Within rev-vdW-DF2, the reaction TiF4* → TiF3* + F* on Al-terminated γ-TiAl(110) precovered with 6.6 C2H5 per nm² (1.37 nm² cell) (remark: the surface itself rearranges; the layer rearranges into a higher form than its reference, and a lower one may exist; may include a further rebuilding of the surface) is found to have a Ti-F bond length in the transition state (breaking bond) of 2.80 Å, a magnitude of the TS imaginary frequency with the slab atoms held fixed of 55 cm^-1, a net Bader charge of the adsorbate at the transition state of -1.56 e and a ΔZPE‡ (forward) of -0.01 eV.